r2SCAN+rVV10 predicts that SiMe3(OMe) adsorbed on amorphous SiO2 with 4.1 OH per nm² (associative (non-dissociative) adsorption at 0.69 nm⁻²) (remark: one small patch, and a learned potential made the glass; the surface is metastable, as it has a lower form) has a shortest H···O hydrogen-bond distance (surface O-H donor) of 1.72 angstrom, a largest change in Si–O bond distance upon adsorption of 0.040 angstrom and a largest change in C–O bond distance upon adsorption of 0.019 angstrom.
B3LYP-D4/C-PCM with no outer waters predicts that the ZnCl3(OH)²⁻ ion in water solution (T-4 geometry, singlet spin state) has an O–H bond length for the most positively charged H of 0.968 angstrom, a ZPE of 37.5 kJ mol⁻¹ and a coordination number of the Zn center of 4.
r2SCAN+rVV10//rev-vdW-DF2 predicts that the reaction Al(C2H5)3Cl* → Al(C2H5)3* + Cl* on Al/Ni-terminated NiAl(110) (remark: this method puts whole depositions too far uphill) has a reaction energy for separately adsorbed reactants and products of -0.32 eV.
hybrid DFT (HSE06) gives amorphous indium gallium zinc oxide (In:Ga:Zn = 1:4:1 in atomic ratio) with interstitial hydrogen (average over samples) (remark: a learned potential made the glass; the activation energy is too high, to judge by measurements) a long-range migration barrier from the lowest-energy site, charge state +1 of 1.46 eV.
r2SCAN-D4/SMD//B3LYP-D4 gives the aqueous oxidation of the Si-P bond of SiH2(OH)-PH2 (a cluster model of phosphorus-doped silicon) by H2O2 (3 further explicit waters, etchant at 1 mol/L, multistep oxidation) (remark: this method missed its lab check; leaves out a competing branch in which the oxidant splits) a ΔG‡ at 25 °C (maximum rise in G from the reactants or any prior minimum) of 69.3 kJ mol⁻¹ and a log10(k_Eyring/s⁻¹) per bond at 25 °C with 1 mol/L etchant of 0.7.
r2SCAN on PBEsol geometries predicts that randomly placed Ni vacancies in Ni2Si in Pnma (3.1 per 100 lattice sites, or 5% of the Ni sites) has an approximate relative contribution of silicon to the PDOS at E_F of 7 % and an approximate relative contribution of nickel to the PDOS at E_F of 93 %.
DFT-PBEsol predicts that yttrium-doped wurtzite Al0.75Sc0.25N (12.5% of cation sites) (zero stress, single Al30Sc12Y6N48 SQS, homogeneous polarization switching via the nonpolar h-BN-like phase) (remark: not checked against measurements) has a ΔE_sw (switching barrier) of 80.1 meV per formula unit and an energy difference between the reversed and initial states at fixed dopant positions of 8.0 meV per formula unit.
HSE06 (partly with r2SCAN force constants) + T-matrix predicts that the point defect P_Zn in wurtzite ZnO in P63mc, #186 (q = +3) (remark: not checked against measurements; the defect's scattering is probably a little low; a weak resonance can come from the cell's size) has a frequency of resonant phonon scattering of 1.9 THz.